- Rb2TeI6 in Fm-3m: r2SCAN+SOC (remark: The undoped crystal's own electrons and holes change the coefficient by 10 μV/K or more up to 10¹⁸ per cm³ at 900 K, and the second set's often at heavier doping and lower temperature too. Those values hang on the gap, and on giving electrons and holes the same relaxation time. r2SCAN usually makes a gap too narrow. HSE06 gives these bands a gap of 1.51 eV) 600 K intrinsic carrier concentration 1.5e+15 cm^-3, 900 K intrinsic carrier concentration 1.4e+17 cm^-3
- K2AgBi in Cmcm, No. 63: r2SCAN+SOC (remark: The undoped crystal's own electrons and holes change the coefficient by 10 μV/K or more up to 10¹⁸ per cm³ at 900 K, and the second set's often at heavier doping and lower temperature too. Those values hang on the gap, and on giving electrons and holes the same relaxation time. r2SCAN usually makes a gap too narrow. HSE06 gives these bands a gap of 1.12 eV) 600 K intrinsic carrier concentration 3e+15 cm^-3, 900 K intrinsic carrier concentration 2.1e+17 cm^-3